r²SCAN+SOC run on SrCaZnAs2 (space group Cmc2_1, orthorhombic), +1.6% biaxial strain in the (100) plane finished: calculated energy band gap = 0.99 eV
HSE12s run on Mg2LaGdSc4Pt4 (space group C2/m, monoclinic) finished: calculated energy band gap = 0.00 eV
SCAN run on AgLi2LaP2 (space group P-3m1, trigonal) finished: calculated energy band gap = 0.67 eV
DFT-LDA run on ZnFeSb (space group P4/nmm, tetragonal), on the lattice of CuFeSb finished: calculated energy band gap = 0.00 eV
r²SCAN run on IrRu (space group C2/m, monoclinic) finished: calculated energy band gap = 0.00 eV
optB88-vdW run on InGa2Al2As5 (space group I-4m2), +3% uniaxial strain along [110] finished: calculated energy band gap = 0.38 eV
DFT-LDA run on Na2LiInBr2Cl4 (space group P1) finished: calculated energy band gap = 3.22 eV
r²SCAN run on TaV3Si2C2 (space group P3m1, trigonal), on the lattice of TaV3Ga2C2 finished: calculated energy band gap = 0.00 eV